Computed values

Crystal; Symmetry; Theory; Remark; Enthalpy of mixing ΔH_mix from the Pm end members SnGe₃STe₃ and SnGe₃SSe₃ [meV atom⁻¹]
SnGe3STe2Se; P1; vdW-DF-cx; doubtful: it includes the strain energy of another functional's geometry; -3.203
ordered Sn₀.₂₅Ge₀.₇₅S₀.₂₅Te₀.₂₅Se₀.₅; Pm; LDA; doubtful: it includes the strain energy of another functional's geometry; -6.577